DFT results

Formula & Space group & System & Method & Remark & net spin magnetic moment per cell [μ_B] & Maximum site-projected spin moment [μ_B] \\
\hline
diantimony trisulfide & Pnma, No. 62 & Sn-for-Sb substitution (3-fold site), 1 in 16 & DFT-LDA & doubtful & 0.151 & 0.037 \\